Calculated properties

| Formula | Space group | Method | Result |
|---|---|---|---|
| Mg2Mn2AsBr5 | P-3m1, no. 164 | r2SCAN+U+rVV10 | crystallographic density Dx 4.17 g/cm^3; energy relative to the most stable decomposition products -47 meV atom⁻¹ |
| VFe2B2 | Pmm2, no. 25 | DFT (r2SCAN) | crystallographic density Dx 6.58 g/cm^3; energy relative to the most stable decomposition products 45 meV atom⁻¹; cohesive energy 5.75 eV/atom; DOS at EF 0.32 per eV per atom |
| layered perovskite KLaTiO4 | - | DFT (PBE) | crystallographic density Dx 4.73 g/cm^3; energy relative to the most stable decomposition products 4 meV atom⁻¹; cohesive energy 6.25 eV/atom |
| TiV4SiSb2 | I4/mcm, no. 140 | DFT (r2SCAN) | crystallographic density Dx 6.81 g/cm^3; energy relative to the most stable decomposition products 116 meV atom⁻¹; cohesive energy 4.49 eV/atom; DOS at EF 0.70 per eV per atom |
| Pt2AgSi | Cmcm, no. 63 | DFT (r2SCAN) | crystallographic density Dx 14.04 g/cm^3; cohesive energy 5.18 eV/atom; DOS at EF 0.263 per eV per atom |
| Mn3F8 | C2, no. 5 | r2SCAN+U | crystallographic density Dx 3.30 g/cm^3; energy relative to the most stable decomposition products 46 meV atom⁻¹ |
| Sc2Co3Al | P63/mmc | DFT (r2SCAN) | crystallographic density Dx 5.56 g/cm^3; energy relative to the most stable decomposition products -6 meV atom⁻¹; cohesive energy 4.69 eV/atom; DOS at EF 0.71 per eV per atom |
| Sr2FeSb4 | C2, no. 5 | DFT (r2SCAN) | crystallographic density Dx 5.58 g/cm^3; energy relative to the most stable decomposition products 110 meV atom⁻¹; cohesive energy 3.22 eV/atom; DOS at EF 0.46 per eV per atom |